formula	case	theory	remark	Al-C distance in the transition state (breaking bond) [Å]	magnitude of the transition state's imaginary frequency (rigid slab) [cm-1]	net Bader charge on the adsorbate in the transition state [e]	zero-point correction to the forward barrier [eV]
decomposition of surface-bound Al(CH3)3 to surface-bound Al(CH3)2 and CH3 on aluminum-terminated NiAl(100)	-	rev-vdW-DF2	it probably has a faster way to split; an earlier saddle may be higher	3.02	37	-1.41	-0.01
loss of C2H5 from adsorbed Al(C2H5)3, giving Al(C2H5)2* and C2H5*, on Al-terminated Al3Ti(110) already carrying 2.9 CH3CH(CH3)O per nm²	cell cross-section 1.4 nm^2	rev-vdW-DF2	the layer rearranges into a lower form than its reference	2.43	92	-0.71	0.04